SnAl2Te [I-42d]
functional: the study of doping limits (r2SCAN, against HSE06's band edges)
n-type pinning energy below the CBM: 0.40 eV
p-type doping limit relative to the valence band maximum: 0.26 eV
doping limit (lesser of n-type and p-type): 0.26 eV

NiHfGe [Pnma], (101) slab, spin polarization neglected
functional: DFT (r2SCAN)
electron work function: 3.90 eV

AlTa11N12 [R32], (10-11) surface
functional: DFT (r2SCAN)
E_surf: 2.83 J m-2

Al3Fe4Mn [P4/mmm]
functional: DFT (r2SCAN)
remark: the magnetic order is undecided
maximum local moment m_max: 3.51 Bohr magnetons
μ_0M_s: 0.46 T
absolute spin polarisation at the Fermi level: 26 %
FM stabilisation energy against the most favourable competing order: -24 meV per magnetic atom

Sn3NiHf5 [P63/mcm], compare: mixture
functional: RPBE
GGA-RPBE atomic volume: 21.11 Å3/atom
formation energy computed using the RPBE functional: -0.375 eV per atom

CaSbS2Br [C2/m]
functional: r2SCAN+rVV10
calculated Eg: 1.82 eV

Ra3SiO5 [I4/mcm]
functional: DFT (r2SCAN)
ΔHf: -3.02 eV per atom

Cu2MgO4 [I41/amd], (001) surface
functional: r2SCAN+U
remark: may be polar
E_surf: 1.01 J m-2

Sn3Ti2O10 [P-421m]
functional: DFT (r2SCAN)
cell volume per atom: 11.4 Å3/atom

Zr36H [P3m1], spin polarization neglected
functional: DFT (r2SCAN)
cell volume per atom: 23.0 Å3/atom

Bi16La16O47S [P1]
functional: B3LYP
net magnetic moment μ: 0.00 μ_B/atom

Ca2PtN2 [I4/mmm]
functional: DFT (r2SCAN)
ΔHf: -0.86 eV per atom

Nb2Pt [P42/mnm], (310) surface
functional: DFT (r2SCAN)
E_surf: 2.54 J m-2

DyPtBi [F-43m], interstitial N
functional: revTPSS
remark: 4f moments left out
volume occupied by a single inserted N atom: 12.0 Å³
change in total cell magnetisation on addition of one nitrogen atom: 0.00 Bohr magnetons

ordered Ga2Sn0.25Si1.75O7 [P1]
functional: DFT (r2SCAN)
ρ: 4.44 g/cm³
decomposition energy (negative if stable): 69 meV atom⁻¹
atomization energy per atom: 5.59 eV per atom

Sr6Cd5 [Immm], (001) surface
functional: DFT (r2SCAN)
remark: on the Sr2Cd side of (001), next to Sr
dissociation barrier of adsorbed NH3 (r2SCAN): 0.80 eV
dissociative adsorption barrier of gas-phase NH3 (r2SCAN): 0.10 eV
NH3 dissociation TS energy (r2SCAN): 0.101 eV

Si2CN4 [C2], spin polarization neglected
functional: DFT (r2SCAN)
ρ: 2.28 g/cm³
atomization energy per atom: 5.93 eV per atom

GaBiTe2 [R3m]
functional: r2SCAN+rVV10
ρ: 6.79 g/cm³
decomposition energy (negative if stable): 175 meV atom⁻¹
atomization energy per atom: 2.79 eV per atom

Nb3Se2 [P-3m1]
functional: r2SCAN+D4
net magnetic moment μ: 0.00 μ_B/atom

Sc3SbS [Pnma], (103) surface
functional: r2SCAN+rVV10
E_surf: 1.29 J m-2

Sn6RhSc2 [Cmmm], neutral vacancy on the tin sublattice
functional: DFT (r2SCAN)
net magnetic moment of the vacancy supercell relative to the pristine supercell: 0.00 Bohr magnetons

Sr5Mo2N7 [P-1]
functional: DFT (r2SCAN)
ρ: 4.84 g/cm³
decomposition energy (negative if stable): -12 meV atom⁻¹
atomization energy per atom: 4.94 eV per atom

TlPt6KB2 [P6/mmm], (0001) slab
functional: r2SCAN+rVV10
E_surf: 1.28 J m-2

CuMnBaAs2 [P4/nmm]
functional: DFT (r2SCAN)
net magnetic moment μ: 0.00 μ_B/atom

silver orthoarsenate (Ag3AsO4) [P-43n]
functional: DFT (r2SCAN)
net magnetic moment μ: 0.00 μ_B/atom

TiZr2N [P63/mmc], (10-10) slab, slab: large
functional: DFT (r2SCAN)
fluorine adsorption energy calculated with the r²SCAN functional: -3.398 eV

PbSi26C27 [F-43m], (110) surface
functional: DFT (r2SCAN)
valence band maximum below the vacuum level: 5.61 eV

ZrMoO4 [I41/amd], (112) surface
functional: r2SCAN+U+rVV10
E_surf: 1.38 J m-2

Cu4PtZr [F-43m]
functional: DFT (r2SCAN)
ρ: 11.16 g/cm³
decomposition energy (negative if stable): -31 meV atom⁻¹
atomization energy per atom: 4.92 eV per atom
DOS at EF: 0.24 per eV per atom

Ca15PbGe16O48 [Cm]
functional: r2SCANh
calculated Eg: 2.81 eV

LaGeSbO6 [P312], neutral O vacancy, O-rich
functional: DFT (r2SCAN)
formation energy E_f: 3.99 eV

K2SnBr6 [P21/c]
functional: the study of doping limits (r2SCAN, against HSE06's band edges)
n-type pinning energy below the CBM: -0.16 eV